compound & symmetry & case & method & remark & workfunction [eV] \\
\hline
orthorhombic HfTi$_2$C & Cmmm, #65 & (100) slab, 6.9 Å film & BLYP & - & 3.17 \\
orthorhombic NbMoPt$_4$ & Pmmm, #47 & (110) slab, 9.1 Å film & WC & - & 4.99 \\
tetragonal Mg$_3$Pd$_2$In & P4/mmm, #123 & (110) slab, 8.7 Å film & r²SCAN+SOC & - & 4.04 \\
trigonal Zn$_2$InSb$_2$ & P$\bar{3}$m1, #164 & (11$\bar{2}$0) slab, 4.3 Å film & PBEsol & doubtful & 4.61 \\
LaOsGe3 & I4mm & (100) surface, 17.7 Å film & PBEsol & - & 4.20 \\
Mg2LaZn4 & I4/mmm & (100) surface, 6.9 Å film & r²SCAN & - & 4.08 \\
BaPdGe3 & I4mm & (100) surface, 9.1 Å film & HSE06 & - & 3.72 \\
CoSn & - & film, in (10$\bar{1}$0) orientation,, about 10 Å thick, with Si for the outermost Sn & PBEsol & - & 4.88 \\
orthorhombic HfCoSi$_2$ & Cmcm, #63 & (100) slab, 9.3 Å film & r²SCAN & - & 4.56 \\
tetragonal MgY$_2$Ga$_2$ & P4/mbm, #127 & (100) slab, 3.7 Å film & vdW-DF3-opt2 & - & 3.38 \\
orthorhombic Pt$_5$NiGe$_3$ & Amm2, #38 & (010) slab, 17.3 Å film & r²SCAN & - & 5.02 \\
orthorhombic Nb$_3$MoRu & Cmcm, #63 & (010) slab, 16.1 Å film & vdW-DF-cx & - & 3.39 \\
Mn2ZnC & R3m & (11-20) surface, 7.0 Å film & r²SCAN & doubtful & 4.07 \\
hexagonal titanium monoselenide (TiSe) & P$\bar{6}$m2, #187 & (11$\bar{2}$0) slab, 10.1 Å film & PBEsol & - & 3.76 \\
monoclinic Ca$_3$Mg$_2$Ga$_4$ & C2/m, #12 & (010) slab, 9.0 Å film & LDA & - & 3.13 \\
orthorhombic Sr$_2$Ga$_3$ & Fdd2, #43 & (100) slab, 10.4 Å film & SG4 & - & 2.26 \\
rhombohedral Ta$_2$NbP$_3$ & R32, #155 & (10$\bar{1}$0) slab, 9.9 Å film & r²SCAN+SOC & - & 4.14 \\
monoclinic ZrMoTe$_4$ & Cm, #8 & 2D sheet, 1 layer & v2-sregTM & - & 5.32 \\
tetragonal Ru$_2$NiAl$_2$ & I4mm, #107 & (110) slab, 6.2 Å film & MVS & - & 4.85 \\
tetragonal Li$_4$IrO$_5$ & I4/m, #87 & (110) slab, 9.4 Å film & HSE06 & - & 5.14 \\
tetragonal ZrMn$_2$B$_2$ & I4/mmm, #139 & (100) slab, 6.7 Å film & r²SCAN & - & 4.27 \\
FePd3 & R-3m & (11-20) surface, 5.4 Å film & PBEsol+SOC & - & 4.84 \\
Hf$_2$Zn$_3$ & - & film, in (001) orientation,, about 8 Å thick, with Hg for the outermost Zn & PBEsol & - & 4.74 \\
hafnium digermanide (HfGe$_2$) & - & film, in (100) orientation,, about 8 Å thick, with Pb for the outermost Ge & r²SCAN & - & 4.26 \\
LaCoPdP$_2$ & - & film, in (110) orientation,, about 8 Å thick ({100} on the underlying tetragonal axes) & PBEsol & - & 4.02 \\
monoclinic Y$_3$Au$_4$Ga$_2$ & C2/m, #12 & (010) slab, 9.0 Å film & r²SCAN & - & 4.02 \\
YbAu2Si2 & - & (100) film, about 11 Å thick, with Ag for the outermost Au & r²SCAN & - & 4.37 \\
ZrWSi & - & film, in (001) orientation,, about 8 Å thick (on the ordered crystal's own axes) & HSE06 & - & 4.25 \\
Ti7Rh & Immm & (100) surface, 7.7 Å film & PBEsol & - & 3.53 \\
hexagonal Sc$_3$RuRh$_2$Ga$_3$ & P$\bar{6}$2m, #189 & (10$\bar{1}$0) slab, 6.3 Å film & HSE06 & - & 3.73 \\
orthorhombic Ti$_3$B$_3$N & Cmcm, #63 & (001) slab, 4.5 Å film & HSE06 & - & 3.76 \\
SrAuBi$_2$ & - & film, in (100) orientation,, about 7 Å thick (on the ordered crystal's own axes) & PBEsol & - & 3.46 \\